DFT results

Calculations on Mg2Zn3S4Se [Cm] with DFT (PBEsol) yield an average volume per atom of 21.1 Å³/atom.